Simulation summary

We ran r2SCAN+rVV10 with HSE06 band edges on the cubic ZnSe(111)A/orthorhombic Ag2BaSnS4(010) interface and found that its VBO (ZnSe relative to Ag2BaSnS4) is -0.891 eV and its CBO (ZnSe relative to Ag2BaSnS4) is 0.130 eV.
Experimentally, YN (Fm-3m) has a density of 5.89 g/cm³ (X-ray density) and a cohesive energy of 1197 kJ/mol, or 6.203 eV per atom (heats of formation). We ran r2SCAN on rock salt YN and found that its D_calc is 5.83 g/cm³, its energy relative to competing phases is -334 meV/atom and its cohesive energy is 6.41 eV/atom.
We ran r2SCAN+rVV10 on Fm-3m Pt(111) on I4/mmm TiAl3(112) and found that its work of separation is 5.42 J m-2, its shortest distance across the interface is 2.53 Å and its contact potential is 1.59 eV.
When the orthorhombic NdScO3(001)/cubic BaSnO3(110) interface is calculated with r2SCAN+rVV10 with HSE06 band edges (remark: 4f levels left out), the VBO (NdScO3 relative to BaSnO3) is 0.553 eV and the CBO (NdScO3 relative to BaSnO3) is 4.09 eV.